Simulation summary

compound & space group & case & method & largest on-site spin moment [μB] & E$_{strain}$ [meV/atom] & shear stress component [GPa] \\
\hline
CsOsF6 & R-3m & +3.6% shear strain between [1-100] and [11-20] & GGA-PBEsol & 1.586 & 0.551 & 0.261 \\